DFT results

With r²SCAN, we obtain for NiPd3S4 [P42/m] (evaluated at temperature T = 600 K) a frequency at which the normalised accumulated lattice thermal conductivity for 100 nm crystallites reaches 50% of 68 1/cm and a frequency at which the normalised accumulated lattice thermal conductivity for 100 nm crystallites reaches 90% of 134 1/cm.